Li4H3ZnN3 in Imm2
functional: PBE+D3(BJ)
remark: doubtful: it includes the strain energy of another functional's geometry
formation energy: -0.63 eV per atom